Calculated properties

detailed balance with unit sticking on RPBE//rev-vdW-DF2 run on CHCCCH/Mo(321) (remark: the same calculation in rev-vdW-DF2 missed its lab check on binding energies) finished: log10 of the desorption rate constant in s⁻¹ at 200 °C = -29.6, log10 of the desorption rate constant in s⁻¹ at 300 °C = -21.3, log10 of the desorption rate constant in s⁻¹ at 400 °C = -15.4